{"formula": "am-HfO₂ with a surface OH concentration of 6.7 per nm²", "case": "Br atom (bonded to Hf, and to Hf of the surface) of intact adsorbed HfBr4, coverage 0.84 per nm²", "xc": "r²SCAN on r²SCAN+rVV10 geometries", "remark": "one small patch, and a learned potential made the glass", "ground-state Bader charge of Br [e]": -0.64, "atoms-in-molecules (AIM) charge on Br with the core vacancy present and its charge counted [e]": 0.06, "number of electrons gained by the adsorbate on core-hole formation from Bader analysis, which overestimates the charge transfer": 0.15}
{"formula": "gaseous hafnium tetrabromide (HfBr4)", "case": "Br atom (bonded to Hf; one of 4 alike), isolated molecule", "xc": "r²SCAN on r²SCAN+rVV10 geometries", "ground-state Bader charge of Br [e]": -0.54, "atoms-in-molecules (AIM) charge on Br with the core vacancy present and its charge counted [e]": 0.15}